Task: estimate the r²SCAN result for an O atom (bonded to 1 In, 1 Ga and 2 Zn; 3.79 Å from the defect) at interstitial H (charge +1; as a hydroxyl; nearest metals In at 2.6 Å, In at 2.6 Å, In at 3.0 Å, Ga at 3.0 Å and Zn at 3.3 Å) in low-density amorphous structure of InGaZnO4 at 4.75 grams per cubic centimetre (remark: such values missed their lab check; a learned potential made the glass).
Answer: quadrupole coupling C_Q of ¹⁷O 2.98 MHz and field-gradient asymmetry η 0.10